With DFT (LDA), we obtain for Y₂CBr₂ [R3̄m, #166] (+2.4% [112̄0]/[0001] shear strain) an energy relative to the unstrained cell of 0.443 meV/atom and a shear stress of 0.264 GPa.
With DFT-r2SCAN, we obtain for Sr₃BiBr₃ [Pm3̄m, #221] a formation energy of -2.05 eV/atom.